DFT results

RPBE gives N₂ on clean Cu(100) (associative (non-dissociative) adsorption at 0.99 nm⁻²) (remark: the same calculation in r2SCAN+rVV10 missed its lab check) an adsorption energy (negative if bound) of 0.15 eV.

rev-vdW-DF2 predicts that NbBr₅ adsorbed on the Si-terminated NbSi₂(101̄2) surface pre-covered by 9.8 H nm⁻² (1.53 nm² surface supercell) (remark: this method missed its lab check on clean surfaces; the surface itself rearranges; the layer rearranges into a higher form than its reference, and a lower one may exist; it may split as it lands) has an adsorption energy (negative if bound) of -1.52 eV.

r2SCAN+rVV10//rev-vdW-DF2 gives Ir(C₂H₄)₂(acac) adsorbed on Ir(111) precovered with 23.0 B per nm² (1.61 nm² cell, acac: acetylacetonate) (remark: the same calculation in rev-vdW-DF2 missed its lab check on clean surfaces; the layer has a lower arrangement that the search missed; the search may have missed a lower arrangement of the layer) an adsorption energy (negative if bound) of -2.94 eV.

optB88-vdW//rev-vdW-DF2 gives MoCl₄ adsorbed on the Si-terminated Mo₃Si(110) surface pre-covered by 5.9 I nm⁻² (1.35 nm² surface supercell) (remark: the same calculation in rev-vdW-DF2 missed its lab check on clean surfaces) an adsorption energy (negative if bound) of -0.51 eV.

rev-vdW-DF2 predicts that HCl adsorbed on the Si-terminated CoSi₂(111) surface pre-covered by 5.4 N nm⁻² (1.12 nm² surface supercell) (remark: this method missed its lab check on clean surfaces; the surface itself rearranges; the layer rearranges into a lower form than its reference; an adsorbed state may be short-lived; only a state on top of the layer, and a chemisorbed one may have been missed; may include a further rebuilding of the surface; the layer is metastable) has an adsorption energy (negative if bound) of -0.23 eV.

RPBE//rev-vdW-DF2 gives CH₃CH₂I(ads) on Cl-precovered Ru(0001) with an Cl areal density of 5.9 × 10^14 cm⁻² (1.02 nm² surface supercell) (remark: the same calculation in rev-vdW-DF2 missed its lab check on clean surfaces) an adsorption energy (negative if bound) of -0.15 eV and a change in adsorption energy from the clean surface (positive if weaker) of 0.29 eV.

rev-vdW-DF2 gives CH₃N(CH₃)CH₂C(CH₃)O adsorbed on the O-precovered (6.4 nm⁻²), Al/Ni-terminated NiAl(110) surface (0.94 nm² surface supercell) (remark: this method missed its lab check on clean surfaces; the surface itself rearranges; the layer rearranges into a higher form than its reference, and a lower one may exist; the search may have missed a lower arrangement of the layer) an adsorption energy (negative if bound) of -2.03 eV and a change in adsorption energy from the clean surface (positive if weaker) of -0.44 eV.

optB88-vdW//rev-vdW-DF2 gives adsorbed MoO₂Br₂ on Mo(321) with preadsorbed CO at 7.2 per nm² (1.11 nm² surface supercell) (remark: the same calculation in rev-vdW-DF2 missed its lab check on clean surfaces; the layer rearranges into a higher form than its reference, and a lower one may exist; it may split as it lands) an adsorption energy (negative if bound) of -4.66 eV.

rev-vdW-DF2//r2SCAN+rVV10 predicts that SiMe4 adsorbed on amorphous Al2O3 with 7.2 F per nm² (coverage 0.90 per nm², intact) (remark: not checked against measurements; one small patch, and a learned potential made the glass; the surface is metastable, as it has a lower form) has an adsorption energy (negative if bound) of -0.51 eV.

r2SCAN+rVV10//rev-vdW-DF2 gives CH3Br adsorbed on Si-terminated HfSi(210) (axes b < c < a) (remark: the same calculation in rev-vdW-DF2 missed its lab check) an adsorption energy (negative if bound) of -0.93 eV and a formation energy (against CH4(g), HBr(g) and H2(g)) of -0.08 eV.

RPBE//rev-vdW-DF2 gives AlH(CH₃)₂ on Al/Ir-terminated IrAl(110) with 2.9 preadsorbed PF₃ per nm² (1.02 nm² surface supercell) (remark: the same calculation in rev-vdW-DF2 missed its lab check on clean surfaces; a bond is so stretched that an adsorbate may be little more than its pieces) an adsorption energy (negative if bound) of -1.56 eV.

HSE06-D3//r2SCAN+rVV10 predicts that C₂H₄ adsorbate on a clean bixbyite Y₂O₃(111) slab (associative (non-dissociative) adsorption at 0.52 nm⁻²) has an adsorption energy (negative if bound) of -0.64 eV.

r2SCAN+rVV10//rev-vdW-DF2 gives SiH₃CH₃ adsorbed on the Si-terminated (011) surface of MnP-type RhSi (axes b < a < c) with 20.2 Rh per nm² adsorbed beforehand (1.58 nm² surface supercell) (remark: the same calculation in rev-vdW-DF2 missed its lab check on clean surfaces; it may split as it lands) an adsorption energy (negative if bound) of -1.48 eV and a change in adsorption energy from the clean surface (positive if weaker) of -0.90 eV.

rev-vdW-DF2 predicts that an atomic I adsorbate on the Si termination of TaSi₂(101̄2) after preadsorption of Br to an areal density of 7.9 atoms/nm² (1.53 nm² surface supercell) (remark: this method missed its lab check on clean surfaces; the surface itself rearranges; the layer rearranges into a higher form than its reference, and a lower one may exist; an adsorbed state may be short-lived; the layer has a lower arrangement that the search missed; may include a further rebuilding of the surface) has an adsorption energy (negative if bound) of -1.72 eV and a change in adsorption energy from the clean surface (positive if weaker) of 1.06 eV.

optB88-vdW//rev-vdW-DF2 predicts that TiBr₄ adsorbate on gamma-TiAl(110) (Al termination) precovered with Br at 7.3 nm⁻² (1.37 nm² surface supercell) (remark: the same calculation in rev-vdW-DF2 missed its lab check on clean surfaces; the surface itself rearranges; an adsorbed state may be short-lived; the layer has a lower arrangement that the search missed; may include a further rebuilding of the surface) has an adsorption energy (negative if bound) of -0.73 eV.

ωB97M-V//r2SCAN+rVV10 predicts that OH on the (101) surface of α-cristobalite SiO₂ carrying 4.9 Cl atoms per nm² (associative (non-dissociative) adsorption at 0.61 nm⁻²) (remark: not checked against measurements; at best metastable, as a reacted form is lower in r2SCAN+rVV10) has an adsorption energy (negative if bound) of -0.14 eV.

rev-vdW-DF2 predicts that CH₃CH₂I on Rh(111) at an initial Cp coverage of 1.9 nm⁻² (1.57 nm² surface supercell) (remark: this method missed its lab check on clean surfaces) has an adsorption energy (negative if bound) of -1.13 eV.

optB88-vdW//rev-vdW-DF2 predicts that SiCl₃F/C54-TiSi₂(131) (Si/Ti-terminated, axis convention a < b < c) (remark: the same calculation in rev-vdW-DF2 missed its lab check) has an adsorption energy (negative if bound) of -0.84 eV and a formation energy (against HF(g), SiH4(g), HCl(g) and H2(g)) of -4.61 eV.

RPBE//rev-vdW-DF2 predicts that Al(CH3CH(CH2)CH3)2(iPr-amd) adsorbed on Al/Cu-terminated θ-CuAl2(101) (iPr-amd: N,N'-diisopropylacetamidinate) (remark: the same calculation in rev-vdW-DF2 missed its lab check) has an adsorption energy (negative if bound) of 1.25 eV and a formation energy (against Al(s), CH4(g), NH3(g) and H2(g)) of 15.06 eV.

HSE06-D3//r2SCAN+rVV10 gives CoCp2 adsorbed on Si0.5Ge0.5(100), with OH on each dimer's Si and H on its Ge, on alternate sides of the row (associative (non-dissociative) adsorption at 0.82 nm⁻²) (remark: not checked against measurements; one random arrangement of the alloy) an adsorption energy (negative if bound) of -0.79 eV.

r2SCAN+rVV10 gives GaMe3 adsorbed on zinc-blende ZnS(110), with one H2S for each top Zn, a third of them split into SH and H (coverage 0.82 per nm², intact) (remark: not checked against measurements) an adsorption energy (negative if bound) of -0.77 eV.

r2SCAN+rVV10//rev-vdW-DF2 gives Ni(PF3)4 adsorbed on Ni/Si-terminated NiSi(111) precovered with 3.9 CH3 per nm² (1.54 nm² cell) (remark: the same calculation in rev-vdW-DF2 missed its lab check on clean surfaces) an adsorption energy (negative if bound) of -0.58 eV and a change in adsorption energy from the clean surface (positive if weaker) of 0.06 eV.

r2SCAN+rVV10 gives SiMe3(NHSiMe3) adsorbed on hydroxylated monoclinic HfO2(001), with 7.6 bridging OH per nm² (associative (non-dissociative) adsorption at 0.95 nm⁻²) (remark: not checked against measurements) an adsorption energy (negative if bound) of -1.03 eV.

optB88-vdW//rev-vdW-DF2 gives Al(C₂H₅)₃ adsorbed on the Al-terminated Al₃Ta(110) surface pre-covered by 15.1 F nm⁻² (1.4 nm² surface supercell) (remark: the same calculation in rev-vdW-DF2 missed its lab check on clean surfaces; the surface itself rearranges; the layer has a lower arrangement that the search missed; the search may have missed a lower arrangement of the layer; may include a further rebuilding of the surface) an adsorption energy (negative if bound) of -1.26 eV.